| formula | case | functional | remark | result |
|---|---|---|---|---|
| one H2O molecule on free-standing monolayer 1H-WS2 with two S vacancies, one in each face and as close as they can be | dissociated and chemisorbed | HSE06-D3(BJ) on r2SCAN+rVV10 geometries | one such state, which may not be the lowest | computed gap between the filled and empty levels at Γ (in a periodic sheet of 79 atoms) 1.24 eV |
| thermal ALD of NiSi2 on Si-terminated NiSi2(111) from NiCp(NO), then SiH3Cl | doses: 10 Pa for 2 s then 100 Pa for 10 s, with 5 s purges | a mean-field microkinetic model on r2SCAN+rVV10//rev-vdW-DF2 (worse than guessing on published processes) | this model missed its lab check; growth from the precursor alone may be false; the model has no sink for the precursor's carbon, so any that stays limits growth; some by-products' volatility is assumed; saturation is unsure, as dense layers rebuild the surface; no growth of NiSi2, with solid Si3N4 favoured; that may be false, as this functional puts deposition too far uphill; not yet steady | net Ni growth per cycle (200 °C) 0.0069 atoms/nm²; net Si growth per cycle (200 °C) 0.0053 atoms/nm² |